Computed values

1. monoclinic MnSiO₃ [C2/c, #15]: r2SCAN+U enthalpy of formation -2.7 eV/atom; vs measured: MnSiO3 (rhodonite, P-1): formation enthalpy -1319 kJ/mol (298.15 K)
2. triclinic CdZnBe₃S₅ [P1, #1]: r2SCAN+rVV10 average volume per atom 17 Å^3/atom
3. tetragonal LiCaB₉ [P4/mmm, #123]: r2SCAN ρ 2.21 g/cm^3, signed distance to the hull of all other phases (positive above) 6 meV atom⁻¹, E_coh 5.80 eV/atom
4. hexagonal Mg₂CoNi₃ [P6₃/mmc, #194], interstitial hydrogen atom: r2SCAN (remark: in a cell of 12 atoms) H–host binding energy for a single guest atom 0.10 eV, V(host + one H atom) − V(host) 4.3 Å3
5. monoclinic Tl₂W₂O₇ [P2₁/c, #14]: r2SCAN+U+rVV10 enthalpy of formation -1.9 eV/atom
6. orthorhombic Pt₂SiP₂Se [Pca2₁, #29]: r2SCAN+rVV10 modulus of elasticity in shear 106 GPa, tensile modulus 264 GPa
7. monoclinic MgAl₆GeP₈ [Pm, #6], (012) surface plane: r2SCAN surface formation energy 0.9 J/m^2
8. monoclinic In₄P₃N₉ [P2₁, #4]: HSE06 calculated bandgap 2.6 eV
9. rhombohedral K₅TlBi₄S₁₀ [R3̄m, #166]: r2SCAN+rVV10 magnetic moment 0.0 μB per atom
10. orthorhombic SrPdO₃ [Pbca, #61]: r2SCAN+rVV10 enthalpy of formation -1.7 eV/atom
11. Cs4Li4Cu2Ga2Se5S3 [C2]: r2SCAN enthalpy of formation -1.2 eV/atom
12. Hg4CdTeS4 [I-4]: r2SCAN+rVV10 average volume per atom 27 Å^3/atom
13. Rb2GaSb2 [Pnma]: r2SCAN+rVV10 magnetic moment 0.0 μB per atom
14. tetragonal Sr₇PtSn₈O₂₄ [P4mm, #99]: r2SCANh ρ 6.69 g/cm^3, signed distance to the hull of all other phases (positive above) 54 meV atom⁻¹
15. monoclinic Ca₁₅Mg₆Sb₄As₂S₁₂ [C2/m, #12]: HSE06 calculated bandgap 2.0 eV
16. wurtzite-derived Mg2SbN3 [Cmc21]: r2SCANh magnetic moment 0.0 μB per atom
17. tetragonal K₂BaSiTe₄ [I4̄2m, #121]: r2SCAN+rVV10 enthalpy of formation -1.1 eV/atom
18. Mg7Zn2As2Te6 [P-3m1], neutral Te vacancy: r2SCAN+rVV10 total magnetic moment difference (cell with one vacancy minus perfect cell) 0.00 μ_B
19. orthorhombic Ba₃MgSn₃ [Pmmn, #59], (001) surface plane, another cut: r2SCAN surface formation energy 0.3 J/m^2
20. orthorhombic ordered Mg₀.₅Zn₀.₅O [Pna2₁, #33]: r2SCAN+rVV10 K0 139 GPa
21. tetragonal Ca₃₉RuO₄₀ [P4/m, #83]: the study of doping limits (r2SCAN, against HSE06's band edges) EF − EV at the p-type doping limit -0.69 eV, n-type doping limit below the conduction band minimum 2.79 eV
22. trigonal TlGeS [P3̄m1, #164]: vdW-DF3-opt2 magnetic moment 0.0 μB per atom
23. tetragonal HgBeSiO₄ [I4̄, #82]: r2SCAN magnetic moment 0.0 μB per atom
24. triclinic Ag₁₆Hg₇PdGe₈S₃₂ [P1, #1]: r2SCAN (remark: or more) effective electron mass mn* in the direction of largest mass 50 m_0
25. orthorhombic Sc₂CoNi₂Si [Cmcm, #63], (001) surface plane: RPBE RPBE-calculated nitrogen adsorption energy ΔE_N* -1.08 eV
26. orthorhombic Zn₂OH(OH) [Cmc2₁, #36]: an optimally tuned hybrid (PBE-based, with a spin-orbit correction) calculated smallest vertical gap minus fundamental gap at the optimally tuned hybrid level 0.02 eV
27. rhombohedral Zr₄W₃Re₅ [R3̄m, #166], (101̄1) surface plane: r2SCAN surface formation energy 3.1 J/m^2
28. hexagonal La₂CuGa₃ [P6/mmm, #191], (112̄1) surface plane: r2SCAN surface formation energy 1.1 J/m^2
29. orthorhombic Co₁₂Zn₃InN₃ [Amm2, #38]: r2SCAN ρ 8.57 g/cm^3, signed distance to the hull of all other phases (positive above) 62 meV atom⁻¹, E_coh 4.08 eV/atom, total DOS at the Fermi energy 0.34 per eV per atom
30. tetragonal TaW₁₀Mo₃As [P4/nmm, #129]: r2SCAN mean surface energy of the equilibrium morphology 0.63 J/m^2, percentage of total facet area from the dominant form in the equilibrium morphology 86 %, flatness of the equilibrium crystal habit 12.02, Wulff shape elongation 1, ECS sphericity 0.40
31. HfMo6S14I4Br2Cl6 [C2/m]: HSE06 calculated bandgap 2.3 eV
32. monoclinic PbY₈Sc₇O₁₆(O₂)₈ [Pm, #6]: r2SCAN average volume per atom 12 Å^3/atom